Simulation summary

[ωB97M-V/C-PCM//B3LYP-D4] aqueous MoO₂(OH)-OMoO₂OH + HF reaction (Mo–O cleavage, MoO₃ cluster model), 3 added explicit waters, c(etchant) = 1 mol/L, via initial addition of the new group to the metal (remark: this method missed its lab check; the change with temperature is unreliable; the metal has fewer neighbors than in many solids, so may react far more easily than its film; the metal may hold too few waters; ωB97M-V's barriers on metals are below measured ones; forms with a further bridge, which can be much lower, were left out): log10 of the Eyring rate constant per bond (s⁻¹) at 80 °C and 1 M etchant = 6.3
[PBE0-D3(BJ)/SMD//B3LYP-D4] aqueous MoO₂(OH)-OMoO₂OH + H₃PO₄ reaction (Mo–O cleavage, MoO₃ cluster model), 3 added explicit waters, c(etchant) = 1 mol/L, via initial addition of the new group to the metal (remark: this method missed its lab check; the change with temperature is unreliable; the metal has fewer neighbors than in many solids, so may react far more easily than its film; the metal may hold too few waters; ωB97M-V's barriers on metals are below measured ones; forms with a further bridge, which can be much lower, were left out): log10 of the Eyring rate constant per bond (s⁻¹) at 80 °C and 1 M etchant = 7.6, log10 of the Eyring rate constant per bond (s⁻¹) at 160 °C and 1 M etchant = 7.0
[DLPNO-CCSD(T)/CBS//B3LYP-D4 plus ωB97M-V/SMD solvation] Ga-P bond oxidation in an aqueous medium with H₂O₂ as the oxidizing agent (GaP represented by a Ga(OH)₂(H₂O)-PH₂ cluster), multistep oxidation, 1 extra explicit water, 1 M etchant (remark: this method missed its lab check; the change with temperature is unreliable; B3LYP-D4 and ωB97M-V disagree, so the saddle may be misplaced; the metal has fewer neighbors than in many solids, so may react far more easily than its film; the metal may hold too few waters; ωB97M-V's barriers on metals are below measured ones): log10 of the Eyring rate constant per bond (s⁻¹) at 80 °C and 1 M etchant = -1.3
[ωB97M-V/C-PCM//B3LYP-D4] rupture of the silicon-silicon bond in SiH(OSiH₃)(SiH₃)-SiH₃ (a molecular model of native oxide on Si) on attack by the NH₂O⁻ ion in water, associative pathway, 3 additional explicit waters, etchant concentration 1 mol/L (remark: this method missed its lab check; the change with temperature is unreliable): log10 of the Eyring rate constant per bond (s⁻¹) at 80 °C and 1 M etchant = 5.6
[ωB97M-V/SMD//B3LYP-D4] aqueous oxidation of the Si-H bond of Si(SiH3)(CH3)(OH)-H (a cluster model of silicon with carbon) by peracetic acid, stepwise oxidative pathway, 1 M etchant, 3 added explicit waters (remark: this method missed its lab check; the change with temperature is unreliable): log10 of the Eyring rate constant per bond (s⁻¹) at 80 °C and 1 M etchant = -4.8
[PBE0-D3(BJ)/SMD//B3LYP-D4] the aqueous cleavage of the Ti-O bond of Ti(OH)3-OTi(OH)3 (a cluster model of TiO2) by water, 2 further explicit waters, in pure water, hydrolysis (remark: this method missed its lab check; the change with temperature is unreliable; the metal has fewer neighbors than in many solids, so may react far more easily than its film; the metal may hold too few waters; ωB97M-V's barriers on metals are below measured ones; forms with a further bridge, which can be much lower, were left out): log₁₀(k_TST/s⁻¹) per bond (pure H₂O, 80 °C) = 3.6, log₁₀(k_TST/s⁻¹) per bond (pure H₂O, 160 °C) = 3.6
[LC-ωPBE-D3(BJ)/SMD//B3LYP-D4] aqueous oxidation of the Si-Sb bond of SiF3-SbH2 (a cluster model of antimony-doped silicon) by HO2⁻, stepwise oxidative pathway, 1 M etchant, 3 added explicit waters (remark: this method missed its lab check; the change with temperature is unreliable): log10 of the Eyring rate constant per bond (s⁻¹) at 80 °C and 1 M etchant = 7.3
[ωB97M-V/SMD//B3LYP-D4] aqueous reaction Zn(OH)(H₂O)₂-OZn(OH)(H₂O)₂ + HF (Zn-O scission, cluster model of In, Ga, Zn or Sn oxide, e.g. IGZO, ITO), 3 added explicit waters, c(etchant) = 1 mol/L, via initial addition of the new group to the metal (remark: this method missed its lab check; the change with temperature is unreliable; the metal has fewer neighbors than in many solids, so may react far more easily than its film; the metal may hold too few waters; ωB97M-V's barriers on metals are below measured ones; forms with a further bridge, which can be much lower, were left out): log10 of the Eyring rate constant per bond (s⁻¹) at 80 °C and 1 M etchant = 7.9
[PBE0-D3(BJ)/SMD//B3LYP-D4] the aqueous cleavage of the Si-O bond of Si-OH at a corner of the cube Si8O12, whose other corners bear H (a cluster model of SiO2) by HF, 3 further explicit waters, etchant at 1 mol/L, associative path (remark: this method missed its lab check; the change with temperature is unreliable): log10 of the Eyring rate constant per bond (s⁻¹) at 80 °C and 1 M etchant = 1.9
[ωB97M-V/C-PCM//B3LYP-D4] aqueous Si-O bond scission in Si(NH₂)(OH)₂-OSiH₃, a silicon oxynitride cluster, by HF in the presence of H₃PO₄, 3 additional explicit water molecules, 1 M preassociated etchant, associative pathway (remark: this method missed its lab check; the change with temperature is unreliable; probably overstates the barrier, as another protonated group would leave first): log10 of the Eyring rate constant per bond (s⁻¹) at 80 °C and 1 M preassociated etchant = 3.0, log10 of the Eyring rate constant per bond (s⁻¹) at 160 °C and 1 M preassociated etchant = 4.8
[LC-ωPBE-D3(BJ)/SMD//B3LYP-D4] the aqueous cleavage of the Si-N bond of Si(NHSiH3)2(NH2)-NHSiH3 (a cluster model of silicon nitride) by H2F3⁻, 3 further explicit waters, etchant at 1 mol/L, associative path (remark: this method missed its lab check; the change with temperature is unreliable; probably overstates the barrier, as another protonated group would leave first; ωB97M-V's Si-N barriers are far below those from measured etch rates): log10 of the Eyring rate constant per bond (s⁻¹) at 80 °C and 1 M etchant = 6.8
[PBE0-D3(BJ)/SMD//B3LYP-D4] the aqueous oxidation of the Ge-Si bond of GeF3-SiH3 (a cluster model of SiGe) by H2O2, 3 further explicit waters, etchant at 1 mol/L, multistep oxidation (remark: this method missed its lab check; the change with temperature is unreliable; ωB97M-V's barriers for Ge and SiGe are far above those from measured etch rates): log10 of the Eyring rate constant per bond (s⁻¹) at 80 °C and 1 M etchant = 5.5
[r2SCAN-D4/SMD//B3LYP-D4] aqueous In(OH)₂(H₂O)-OIn(OH)₂(H₂O) + H₃PO₄ reaction (In–O cleavage, In₂O₃ cluster model), 3 added explicit waters, c(etchant) = 1 mol/L, via initial addition of the new group to the metal (remark: this method missed its lab check; the change with temperature is unreliable; the metal has fewer neighbors than in many solids, so may react far more easily than its film; the metal may hold too few waters; ωB97M-V's barriers on metals are below measured ones; forms with a further bridge, which can be much lower, were left out): log10 of the Eyring rate constant per bond (s⁻¹) at 80 °C and 1 M etchant = 6.2, log10 of the Eyring rate constant per bond (s⁻¹) at 160 °C and 1 M etchant = 7.5
[r2SCAN-D4/SMD//B3LYP-D4] Sn–O bond cleavage in Sn(OH)F₂-OSn(OH)₃ (a cluster model of SnO₂) by HF₂⁻ in aqueous solution, 3 added explicit waters, c(etchant) = 1 mol/L, via initial addition of the new group to the metal (remark: this method missed its lab check; the change with temperature is unreliable; the metal has fewer neighbors than in many solids, so may react far more easily than its film; the metal may hold too few waters; ωB97M-V's barriers on metals are below measured ones; forms with a further bridge, which can be much lower, were left out): log10 of the Eyring rate constant per bond (s⁻¹) at 80 °C and 1 M etchant = 1.2
[PBE0-D3(BJ)/SMD//B3LYP-D4] the aqueous cleavage of the Si-Si bond of SiH(SiH3)(OH)-SiH3 (a cluster model of silicon) by OH⁻ with N(CH3)4⁺, 3 further explicit waters, etchant at 1 mol/L, its parts already together, associative path (remark: this method missed its lab check; the change with temperature is unreliable): log10 of the Eyring rate constant per bond (s⁻¹) at 80 °C and 1 M preassociated etchant = 4.2
[PBE0-D3(BJ)/SMD//B3LYP-D4] the aqueous cleavage of the Zr-O bond of ZrF3-OSi(OH)3 (a cluster model of a silicate of Zr) by HCl, 3 further explicit waters, etchant at 1 mol/L, its parts already together, a path on which the metal first binds the new group (remark: this method missed its lab check; the change with temperature is unreliable; the metal has fewer neighbors than in many solids, so may react far more easily than its film; the metal may hold too few waters; ωB97M-V's barriers on metals are below measured ones; forms with a further bridge, which can be much lower, were left out): log10 of the Eyring rate constant per bond (s⁻¹) at 80 °C and 1 M preassociated etchant = 6.0
[PBE0-D3(BJ)/SMD//B3LYP-D4] aqueous-phase Ge–Ge cleavage reaction of Ge(GeH₃)(OH)₂-GeH₃ (a cluster model for Ge) with HF, associative pathway, 4 additional explicit waters, etchant concentration 1 mol/L (remark: this method missed its lab check; the change with temperature is unreliable; ωB97M-V's barriers for Ge and SiGe are far above those from measured etch rates): log10 of the Eyring rate constant per bond (s⁻¹) at 80 °C and 1 M etchant = -8.1
[ωB97M-V/C-PCM//B3LYP-D4] aqueous cleavage of the Si-Si bond of Si(OH)-Si across the dimer of a nine-atom cage cut from Si(100) and capped with H (a cluster model of silicon) by F⁻, associative pathway, 3 additional explicit waters, etchant concentration 1 mol/L (remark: this method missed its lab check; the change with temperature is unreliable): log10 of the Eyring rate constant per bond (s⁻¹) at 80 °C and 1 M etchant = 6.5
[PBE0-D3(BJ)/SMD//B3LYP-D4] Si–N bond cleavage by aqueous H₂F₃⁻ in the silicon nitride cluster model Si(NH₂)(OH)₂-NH₂, associative pathway, 3 additional explicit waters, etchant concentration 1 mol/L (remark: this method missed its lab check; the change with temperature is unreliable; ωB97M-V's Si-N barriers are far below those from measured etch rates): log10 of the Eyring rate constant per bond (s⁻¹) at 80 °C and 1 M etchant = 7.0
[ωB97M-V/SMD//B3LYP-D4] the aqueous cleavage of the Hf-O bond of Hf(OH)3-OAl(OH)2(H2O) (a cluster model of doped or mixed HfO2) by OH⁻, 3 further explicit waters, etchant at 1 mol/L, hydrolysis (remark: this method missed its lab check; the change with temperature is unreliable; the metal has fewer neighbors than in many solids, so may react far more easily than its film; the metal may hold too few waters; ωB97M-V's barriers on metals are below measured ones; forms with a further bridge, which can be much lower, were left out): log10 of the Eyring rate constant per bond (s⁻¹) at 80 °C and 1 M etchant = 6.3
[r2SCAN-D4/SMD//B3LYP-D4] splitting of Si(OSiH₃)₂(CH₃)–OSiH₃ (a cluster mimicking low-k organosilica) at the Si–O bond by H₃PO₄ and H₃O⁺ acting together in water, 3 extra explicit H2O, [preassociated etchant] = 1 M, direct route, no adduct (remark: this method missed its lab check; the change with temperature is unreliable): log10 of the Eyring rate constant per bond (s⁻¹) at 80 °C and 1 M preassociated etchant = -0.9, log10 of the Eyring rate constant per bond (s⁻¹) at 160 °C and 1 M preassociated etchant = -0.3
[LC-ωPBE-D3(BJ)/SMD//B3LYP-D4] Si–O bond cleavage in SiH₃-OH by H2O in the aqueous phase, associative mechanism, in pure water, 3 extra water molecules treated explicitly (remark: this method missed its lab check; the change with temperature is unreliable): log₁₀(k_TST/s⁻¹) per bond (pure H₂O, 80 °C) = -1.8, log₁₀(k_TST/s⁻¹) per bond (pure H₂O, 160 °C) = -0.5
[r2SCAN-D4/SMD//B3LYP-D4] the aqueous cleavage of the Ta-N bond of TaO(OH)2-NHTaO(OH)2 (a cluster model of the oxidised surface of a nitride of Ta) by HO2⁻ (keeping its O-O bond), 3 further explicit waters, etchant at 1 mol/L, a path on which the metal first binds the new group (remark: this method missed its lab check; the change with temperature is unreliable; the metal has fewer neighbors than in many solids, so may react far more easily than its film; the metal may hold too few waters; ωB97M-V's barriers on metals are below measured ones; forms with a further bridge, which can be much lower, were left out): log10 of the Eyring rate constant per bond (s⁻¹) at 80 °C and 1 M etchant = 4.0
[PBE0-D3(BJ)/SMD//B3LYP-D4] aqueous SiF₃-OSi(OH)₃ + F⁻ reaction (Si–O cleavage, SiO₂ cluster model), associative pathway, 4 additional explicit waters, etchant concentration 1 mol/L (remark: this method missed its lab check; the change with temperature is unreliable): log10 of the Eyring rate constant per bond (s⁻¹) at 80 °C and 1 M etchant = 6.0
[r2SCAN-D4/SMD//B3LYP-D4] Si-Si oxidation step for Si in HCl/H₂O₂/H2O solution (cluster model: Si(SiH₃)₂F-SiH₃), extra explicit H2O: 3, etchant: 1 M and preassociated, oxidation: single-step (remark: this method missed its lab check; the change with temperature is unreliable): log10 of the Eyring rate constant per bond (s⁻¹) at 80 °C and 1 M preassociated etchant = 0.9
[r2SCAN-D4/SMD//B3LYP-D4] aqueous reaction of H₃PO₄ with HfF₃-NH₂ (a model cluster for the oxidised surface of hafnium nitride) that breaks the Hf–N bond, 3 added explicit waters, c(etchant) = 1 mol/L, via initial addition of the new group to the metal (remark: this method missed its lab check; the change with temperature is unreliable; the metal has fewer neighbors than in many solids, so may react far more easily than its film; the metal may hold too few waters; ωB97M-V's barriers on metals are below measured ones): log10 of the Eyring rate constant per bond (s⁻¹) at 80 °C and 1 M etchant = 5.4, log10 of the Eyring rate constant per bond (s⁻¹) at 160 °C and 1 M etchant = 6.7
[r2SCAN-D4/SMD//B3LYP-D4] Si–N bond scission by N(CH₃)₄⁺/OH⁻ in water for the Si(NHSiH₃)(NH₂)₂-NH₂ cluster model of silicon nitride, 3 additional explicit water molecules, 1 M preassociated etchant, associative pathway (remark: this method missed its lab check; the change with temperature is unreliable; ωB97M-V's Si-N barriers are far below those from measured etch rates): log10 of the Eyring rate constant per bond (s⁻¹) at 80 °C and 1 M preassociated etchant = 1.3
[LC-ωPBE-D3(BJ)/SMD//B3LYP-D4] Si–C bond cleavage by HF in the low-k organosilicate cluster model Si(OH)₃-CH₃ in aqueous solution, +1 explicit H2O, [etchant] = 1 M, associative route (remark: this method missed its lab check; the change with temperature is unreliable): log10 of the Eyring rate constant per bond (s⁻¹) at 80 °C and 1 M etchant = -13.2
[LC-ωPBE-D3(BJ)/SMD//B3LYP-D4] aqueous-phase Si–O bond cleavage of Si(NH₂)₂(OH)–OSiH₃ (silicon oxynitride cluster) by OH⁻ in the presence of N(CH₃)₄⁺, 3 additional explicit water molecules, 1 M preassociated etchant, associative pathway (remark: this method missed its lab check; the change with temperature is unreliable): log10 of the Eyring rate constant per bond (s⁻¹) at 80 °C and 1 M preassociated etchant = 4.0
[ωB97M-V/C-PCM//B3LYP-D4] the aqueous oxidation of the Si-Si bond of Si(SiH3)(OH)2-SiH3 (a cluster model of silicon) by HO2⁻, 1 further explicit water, etchant at 1 mol/L, multistep oxidation (remark: this method missed its lab check; the change with temperature is unreliable; rough, as its top isn't a saddle; with so few waters the barrier may be far off): log10 of the Eyring rate constant per bond (s⁻¹) at 80 °C and 1 M etchant = 9.8
[PBE0-D3(BJ)/SMD//B3LYP-D4] the aqueous cleavage of the Si-H bond of SiH(GeH3)2-H (a cluster model of SiGe) by HF2⁻ with NH4⁺, 3 further explicit waters, etchant at 1 mol/L, its parts already together, associative path (remark: this method missed its lab check; the change with temperature is unreliable): log10 of the Eyring rate constant per bond (s⁻¹) at 80 °C and 1 M preassociated etchant = -0.5
[r2SCAN-D4/SMD//B3LYP-D4] aqueous AlCl₂(H₂O)-OAl(OH)₂(H₂O) + HF reaction (Al–O cleavage, Al₂O₃ cluster model), 3 added explicit waters, c(etchant) = 1 mol/L, via initial addition of the new group to the metal (remark: this method missed its lab check; the change with temperature is unreliable; the metal has fewer neighbors than in many solids, so may react far more easily than its film; the metal may hold too few waters; ωB97M-V's barriers on metals are below measured ones; forms with a further bridge, which can be much lower, were left out): log10 of the Eyring rate constant per bond (s⁻¹) at 80 °C and 1 M etchant = 6.9